Simulation summary

Within r2SCAN-L, TiVO4 [I41md] (remark: doubtful: it includes the strain energy of another functional's geometry) is found to have an energy of mixing from VO2 and TiO2 in the P42/mnm structure of 18.97 meV/atom.